Simulation summary

LaI2Cl (space group Cmcm), compare: mixture by RPBE -> E$_{g}$ (RPBE) 2.48 eV
Zr$_{2}$Cr$_{15}$Zn$_{47}$N$_{64}$ (space group Cm, #8), compare: mixture by RPBE -> E$_{g}$ (RPBE) 1.05 eV